Calculated properties

Calculations on Cl2 F6 Rb3 W1 in P-3m1, No. 164 with r²SCAN+U yield a magnetic moment of 0.00 μB/atom.
Calculations on Co1 La2 Y3 in P-1, No. 2 with r²SCAN yield a magnetic moment of 0.00 μB/atom.
With r²SCAN+rVV10, we obtain for Cs3 Pu1 Sb2 Te6 in C2/m, No. 12 a magnetic moment of 0.00 μB/atom.
Calculations on Eu6 O12 Po1 in R-3, No. 148 with r²SCAN yield a magnetic moment of 1.89 μB/atom.
With r²SCAN+U, we obtain for Fe1 Lu1 O6 Sr2 in Fm-3m, No. 225 a magnetic moment of 0.00 μB/atom.
With r²SCAN, we obtain for Cu4 F8 Na1 in C2/m, No. 12 a magnetic moment of 0.23 μB/atom.
Calculations on Fe1 Pd12 V3 in P4/mmm, No. 123 with r²SCAN yield a magnetic moment of 0.37 μB/atom.
With r²SCAN, we obtain for RhO2 in Pa-3 a magnetic moment of 0.26 μB/atom.